{"compound": "rhombohedral ordered Si₀.₅Ge₀.₅", "space_group": "R3m", "system": "(11-20)-oriented surface, 6.0 Å film, hydrogen-capped", "method": "HSE06@PBE", "electron affinity (EA) [eV]": 3.02}
{"compound": "Si2N2O", "space_group": "Cmc21", "system": "(010) surface, 5.5 Å film", "method": "PBE0@PBE", "electron affinity (EA) [eV]": 2.85}
{"compound": "trigonal MgBeO₂", "space_group": "P3m1", "system": "(11-20)-oriented surface, 13.5 Å film", "method": "DFT (PBE)", "electron affinity (EA) [eV]": 1.73}
{"compound": "orthorhombic ordered Cd₀.₅Zn₀.₅O", "space_group": "Pmc2₁", "system": "(010)-oriented surface, 12.1 Å film", "method": "DFT (PBE)", "electron affinity (EA) [eV]": 5.03}
{"compound": "orthorhombic boron arsenide", "space_group": "Fmm2", "system": "ultrathin sheet, 4 layers", "method": "DFT (PBE)", "electron affinity (EA) [eV]": 4.35}
{"compound": "Cd2SeS", "space_group": "Pmn21", "system": "(100) surface, 8.6 Å film", "method": "RPBE", "electron affinity (EA) [eV]": 4.14}
{"compound": "orthorhombic GaAl₂PAs₂", "space_group": "Imm2", "system": "(010)-oriented surface, 18.0 Å film", "method": "revPBE+D3(BJ)", "electron affinity (EA) [eV]": 4.18}
{"compound": "cubic cadmium oxide", "space_group": "F-43m", "system": "(110)-oriented surface, 9.1 Å film", "method": "DFT (PBE)", "electron affinity (EA) [eV]": 5.09}